Compound & Functional & d$_{TS}$(C-N), breaking bond [Å] & Imaginary frequency of the transition state (magnitude, rigid slab) [cm^-1] & net Bader charge on the adsorbate in the activated complex [e] & E$_{ZPE}$(TS) − E$_{ZPE}$(IS) [eV] \\
\hline
elementary step CH$_3$NC(CH$_2$)NCH$_2$* → CH$_3$NC(CH$_2$)N* + CH$_2$* over Al/Cu-terminated CuAl$_2$(101) (θ phase) & rev-vdW-DF2 & 2.14 & 372 & -2.52 & -0.10 \\
the reaction CH3C(CH3)NCCH3* → CH3C(CH3)N* + CH3C* on Al-terminated Ni2Al3(10-11) & rev-vdW-DF2 & 1.91 & 408 & -2.35 & -0.11 \\